Simulation summary

We ran optB86b-vdW on r2SCAN geometries on Ag on N's site in MoN in Pnma (remark: not checked against measurements; the perfect host can distort, which makes this less sure) and found that its E_sol(Ag) vs. bulk Ag and N2 is 7.52 eV.
We ran scalar-relativistic r2SCAN on an isolated system of one neutral potassium atom and one neutral bismuth atom (lowest-lying state found, classical elastic scattering, repulsive part of the interaction, vs. relative kinetic energy) (remark: not checked against measurements) and found that its diffusion cross section at 100 eV is 5.16 Å², its diffusion cross section at 300 eV is 3.09 Å², its diffusion cross section at 1000 eV is 1.62 Å² and its diffusion cross section at 3000 eV is 0.831 Å².
We ran r²SCAN on an O atom (neighbours Ga at 1.83 Å (which has 3 O), In at 2.24 Å (6 O), In at 2.36 Å (7 O), In at 2.59 Å (6 O); 2.9 Å from the defect) at an O vacancy (charge +1; the missing O was bonded to 1 In and 2 Ga; nearest metals Ga at 1.7 Å, Ga at 1.7 Å, In at 2.6 Å, In at 3.6 Å and In at 3.9 Å) in non-crystalline In-Ga oxide of metal composition In:Ga = 1:1 (remark: not checked against measurements; a learned potential made the glass; this form is never the stable one in HSE06) and found that its isotropic hyperfine interaction constant of the ¹⁷O nucleus is -44.5 MHz, its principal ¹⁷O hyperfine coupling constant of smallest magnitude is -23.4 MHz, its ¹⁷O hyperfine coupling Ayy (intermediate-magnitude principal value) is -23.5 MHz and its largest-magnitude ¹⁷O A-tensor principal component is -86.6 MHz.
We ran PBE0-D3(BJ) on the gas-phase reaction GeH3(SMe) → GeH3 + SMe (remark: not checked against measurements) and found that its bond dissociation enthalpy, ΔH_298 is 301.3 kJ mol⁻¹ and its entropy of reaction, ΔS_rxn (T = 298 K, P = 1 bar) is 151 J/(mol K).
When a surface Ni atom (bonded to 4 Si, and to O of the adsorbate; 0.1 Å above the adsorbate-free surface's top heavy atom) beside intact adsorbed acetic acid on bare NiSi(010), in the setting Pnma, whose b is the shortest axis (coverage 0.89 per nm²) is calculated with r2SCAN on r2SCAN+rVV10 geometries (remark: the thin slab distorts; the surface is metastable, as it has a lower form; at best metastable, as a reacted form is lower), the Bader atomic charge q(Ni) in the electronic ground state is -0.34 e and the QTAIM charge of Ni in the presence of the core hole, including the hole's charge is 0.03 e.
When the conversion of Cl2 and In(OH)2(PH2)(H2O) to PH2Cl and InCl(OH)2(H2O) in an aqueous medium (un-ionized molecules at 1 M in pure water, without explicit solvation) is calculated with ωB97M-V/C-PCM//B3LYP-D4 (remark: checked against only a few measurements), the Gibbs free energy of reaction at 25 °C is -250.0 kJ mol⁻¹.
When lanthanum and tantalum co-doped HfO2, monoclinic P21/c polymorph, 3.12% and 3.12% of cation sites respectively (stress-free, Hf30LaTaO64 SQS supercell, one configuration) is calculated with r²SCAN (remark: not checked against measurements), the relative energy with respect to the ferroelectric Pca2_1 phase is -51.0 meV per formula unit.
We ran r²SCAN on a Zn atom (bonded to 4 O; to 3 O without the defect; 3.68 Å from the defect) at interstitial H (charge -1; as a hydroxyl; nearest metals Zn at 2.4 Å, Ga at 2.4 Å, Ga at 2.8 Å, Ga at 3.4 Å and Ga at 3.6 Å) in amorphous InGaZnO4 (cooled at 270 K/ps) (remark: not checked against measurements; a learned potential made the glass; metals trap two of the electrons, and in HSE06 such forms are almost never as stable as charge +1; includes a lasting rearrangement of the glass; without the cell's charged background, about 0.2 eV higher per unit of positive charge; with the core hole its sign may differ) and found that its ΔEB(Zn 1s, initial state) with respect to the pristine-film Zn average is 0.59 eV and its initial-state Zn 1s core-level binding energy shift relative to the same atom in the defect-free structure is 0.33 eV.